First-principles data

rhombohedral Mg2YPd4Al(11-20) in No. 166, 6.8 Å thin film by DFT-r2SCAN -> work function 3.86 eV
tetragonal Ta3WMn2(110) in No. 123, 8.7 Å thin film by DFT-HSE06 -> work function 4.93 eV
cubic Ti3Ir(110) in No. 225, 8.8 Å thin film by rev-vdW-DF2 -> work function 4.38 eV
Mo2RhNi in Pmmm, (110) surface, 6.6 Å film by DFT (LDA) -> work function 5.24 eV
AuAsTe in P-1, (010) surface, 10.7 Å film by rev-vdW-DF2 -> work function 4.41 eV
hexagonal Pt2Pd7(10-10) in No. 189, 19.7 Å thin film by DFT-PBEsol -> work function 5.54 eV
cubic NiCd3(111) in No. 221, 9.5 Å thin film by DFT-r2SCAN -> work function 4.31 eV
trigonal Sc3NiAu2(10-10) in No. 164, 4.0 Å thin film by mTASK -> work function 2.23 eV